{"compound": "P63/mmc TlInS2(0001) on Cmcm Ta3N5(001)", "method": "r2SCAN+rVV10 with HSE06 band edges", "valence offset (film less substrate) [eV]": 0.635, "conduction offset (film less substrate) [eV]": -0.817}